Computed values

Crystal & Space group & Theory & Remark & Bulk modulus B [GPa] \\
\hline
Pu2RuOsB8 & Amm2 & PET-OMat-S (machine-learned potential) & not the ground state & 225 \\
Ni6CuAgAl4 & I4/mmm & HSE06 & - & 157 \\
KSr2RuO5 & Immm & PBEsol & not the ground state & 88 \\
Nb2Fe & I4/mcm & PET-OMat-S (machine-learned potential) & - & 178 \\
LaRu & P6_3/mmc & PBEsol & - & 93 \\
MgHgPbSiP4 & I-4 & LDA & - & 72 \\
CsLiHgSe2 & I-4m2 & N12 & - & 22 \\
Mo2W3Al & Cm & r2SCAN & - & 256 \\
IrCoNiAl3 & Amm2 & SevenNet-l3i5 (machine-learned potential) & - & 191 \\
Y8C2Bi3Sb & Amm2 & MACE-MPA-0 (machine-learned potential) & - & 59 \\
Hf2AlC MAX phase & P6_3/mmc & PBEsol & - & 144 \\
Al5InGa2Te2Se6 & Pm & PET-MAD-S 1.6+D3(BJ) (machine-learned potential) & - & 31 \\
CoPtCu3 & Cm & PBEsol & - & 201 \\
Cd3Hg2Se2S3 & Imm2 & PET-MAD-S 1.6 (machine-learned potential) & - & 53 \\
Pt2AgCu4 & R3m & PET-MAD-S 1.6 (machine-learned potential) & - & 160 \\
Nb4Ru5Ir & P-1 & PBEsol & - & 266 \\
K4AsP3H4 & P1 & PET-MAD-S 1.6 (machine-learned potential) & - & 12 \\
Co2Pd2Ni5 & C2/m & SevenNet-0 (machine-learned potential) & - & 214 \\
MgCaO2 & Pmmn & PBEsol & - & 132 \\
Sr4Zn2Sb3P & Cm & MACE-MPA-0 (machine-learned potential) & - & 37 \\
CuHg2GaTe3S & Cm & SevenNet-0 (machine-learned potential) & - & 39 \\
CsRbMgI4 & I4mm & r2SCAN & - & 13 \\
Ag2GaS3 & Cc & PET-OMat-S (machine-learned potential) & - & 58 \\
Nb3W5Mo8 & Cmmm & SevenNet-l3i5 (machine-learned potential) & - & 250 \\
Y2CoIr2Rh & C2/m & r2SCAN & - & 184 \\
BaCa3Co2Na2N2 & Fmmm & PBEsol & - & 55 \\
KLi2AgI4 & Aem2 & PBEsol & - & 14 \\
MgZnSe2 & I-42d & PET-OMat-S (machine-learned potential) & - & 50 \\
Sc3AuAl2 & P4/mmm & PBEsol & - & 91 \\
HfNbTi2O8 & Cmmm & PBEsol & - & 224 \\
Cs5H4Br & C2/m & PBEsol & - & 9 \\
Fr2NaTlCl6 & Fm-3m & PBEsol & - & 20 \\